With HSE06, we obtain for near-interface N_O in an a-HfO₂/a-In₃GaZn₂O₈ stack (0.5 Å into the amorphous HfO2 from interface 1, at a site bonded to 2 Hf + 1 In + 1 Zn) (remark: one site in one model; this method missed its lab check) an isotropic 14N hyperfine splitting constant of the atom bearing the most spin density, in the 0 charge state of 19.0 MHz.

Calculations on an N dangling bond (backed by two Si) with added F near the interface of Si3N4 on the polar faces of GaN (1.8 Å into the amorphous Si3N4 from interface 2, the N face, (000-1), of GaN against Si3N4) with HSE06 (remark: one site in one model; this method missed its lab check) yield an isotropic 14N hyperfine splitting constant of the atom bearing the most spin density, in the +1 charge state of 36.2 MHz.

With HSE06, we obtain for N-decorated O vacancy near the interface of amorphous Al₂O₃ on amorphous InGaZnO₄ (0.6 Å into the amorphous Al2O3 from interface 1) (remark: one site in one model; the passivant doesn't stay bonded at the defect; its depth differs with its charge; this method missed its lab check) an isotropic 14N hyperfine splitting constant of the atom bearing the most spin density, in the +4 charge state of 43.6 MHz.

With HSE06, we obtain for an Al vacancy near the interface of Al₀.₂₅Ga₀.₇₅N strained in-plane to the GaN(0001) lattice (4.2 Å into the Al0.25Ga0.75N from interface 1, the Ga face, (0001), of GaN against Al0.25Ga0.75N, at a site bonded to 4 N) (remark: one site in one model; this method missed its lab check) an isotropic 14N hyperfine splitting constant of the atom bearing the most spin density, in the 0 charge state of 12.8 MHz.

With HSE06, we obtain for an O vacancy with 2 N in place of 2 O beside it near the interface of Al2O3 on GaN(0001) (0.8 Å into the amorphous Al2O3 from interface 1, the Ga face, (0001), of GaN against Al2O3) (remark: one site in one model; this method missed its lab check) an isotropic 14N hyperfine splitting constant of the atom bearing the most spin density, in the +1 charge state of 27.0 MHz.

With HSE06, we obtain for interstitial N near the interface of SiO2 on Si3N4 (5.9 Å into the amorphous Si3N4 from interface 1, bonded to 3 Si at charge +1, bonded to 3 Si at charge -1) (remark: one site in one model; this method missed its lab check) an isotropic 14N hyperfine splitting constant of the atom bearing the most spin density, in the 0 charge state of 25.0 MHz.

Calculations on an O vacancy with added N near the interface of Al₂O₃ on the (0001) face of 4H-SiC (0.8 Å into the amorphous Al2O3 from interface 1, the Si face, (0001), of 4H-SiC against Al2O3) with HSE06 (remark: one site in one model; this method missed its lab check) yield an isotropic 14N hyperfine splitting constant of the atom bearing the most spin density, in the 0 charge state of 30.2 MHz.

With HSE06, we obtain for a Ga vacancy with added 2 H near the interface of Al2SiO5 on GaN(0001) (3.5 Å into the GaN from interface 1, the Ga face, (0001), of GaN against Al2SiO5) (remark: one site in one model; this method missed its lab check) an isotropic 14N hyperfine splitting constant of the atom bearing the most spin density, in the 0 charge state of 33.8 MHz.